Computed values

crystal & symmetry & method & formation enthalpy [eV per atom] & observed \\
\hline
LuHfPbC & P63mc & PBEsol & -0.67 & - \\
SnMoO4 & Cmmm & r2SCAN & -1.89 & - \\
La4NiI3 & P-6m2 & r2SCAN & -0.98 & - \\
Cs2MgGeTe4 & C2/c & r2SCAN+rVV10 & -0.87 & - \\
FeSi3 & P21/m & r2SCAN & -0.09 & - \\
LiPd2 & R-3m & rev-vdW-DF2 & -0.27 & - \\
TiSnO4 & Pbca & r2SCAN & -2.58 & - \\
RbK3O & Pmma & PBEsol & -0.63 & - \\
Mg2SnN & Pbcm & r2SCAN & -0.57 & - \\
BiInP2S6 & R3 & r2SCAN & -0.35 & - \\
TiO2 & C2/m & r2SCAN & -3.28 & TiO2 (phase not stated): formation enthalpy -944.7 kJ/mol (298 K) \\
TiOsIrAl & F-43m & r2SCAN & -0.97 & - \\